Compound, Symmetry, System, Method, Remark, Net magnetic moment [μB per atom]
Mn2Hg2SeTe3, Cm, on the lattice of Zn2Hg2SeTe3, r²SCAN, -, 1.25
BaVS3, Pm-3m, at 4 GPa, LDA, doubtful, 0.06
Ni₃CoRu₄, Imm2, P = 20 GPa, PBEsol, -, 0.12
MnFeCo2Ni4, Pmm2, -3% biaxial strain in the (001) plane, PBEsol, -, 1.32
CaCuFeGe2, I-4m2, +1.2% biaxial strain in the (001) plane, MN15-L, not the ground state, 0.61
CrCu₂SiSe₄, Pmn2₁, -, r²SCAN, -, 0.50
Hf2MnNi2, Immm, -, r²SCAN, -, 0.68
Co₃YPu₄, I4/mcm, -, r²SCAN, doubtful, 2.63
Ni₂TaZrSi₄, P4mm, -, r²SCAN, -, 0.16
MnNi2Mg3, P4/mmm, -, r²SCAN, not the ground state, 0.00
Ni₅Cr, Cmmm, -, MGGAC, -, 0.83
ZnRhF6, R-3, -, AM05, -, 0.12
MnLi₂SiSe₄, I4̄, -, mBEEF, -, 0.00
CoIrHfSc, F4̄3m, -1% (110) biaxial strain, PBEsol, -, 0.19
Pt₄FeMn₃, P4/mmm, -, PBEsol+SOC, not the ground state, 2.04
CdFeC2O6, R-3, spins alternating (0001) planes, HSE06, -, 0.00
Ti₂Mn₂CSi₂, I4/mmm, at the lattice parameters of Mn₂Zr₂CSi₂, PBEsol, -, 0.34
Ni₅CoO₈, F4̄3m, -, r²SCAN, -, 0.78
Ni₇Nb, Fm3̄m, -, HSE06, "doubtful: the cells may be in different spin or electronic states, so their differences needn't come from the stated change", 0.61
VN₄, P1̄, -, HSE06, not the ground state, 0.57
D019 Co₃W, P6₃/mmc, +2.4% (0001) biaxial strain, HSE06, -, 0.83
Co6BGa2, P-62m, -, MVS, -, 0.98
AlFeLa₂O₆, P4/mmm, -, HISS, -, 0.50
Ag₂Au₃Co₃, Pm, at the lattice parameters of Co₃Au₃In₂, PBEsol, -, 0.00
CuFeNiCo, Pmm2, "+3% biaxial strain in (001), no Poisson relaxation", r²SCAN, -, 1.35
MoMn3Te4, P-43m, -, r²SCAN, doubtful, 1.38
Ni₆Pt₂Fe₆CoMn, Cm, -, r²SCAN, -, 1.77
Ag3Mn3VSe8, R-3m, -, r²SCAN, -, 0.87
Fe₂MnGe₃, Cmmm, -, LDA, -, 0.69
CdEu, Pnma, -, r²SCAN, -, 3.84
SnMnNa₂O₄, P2/m, ferromagnetic configuration, r2SCAN-L, -, 0.62
Fe3Co4Sn2, P-3m1, -, OFR2, -, 1.50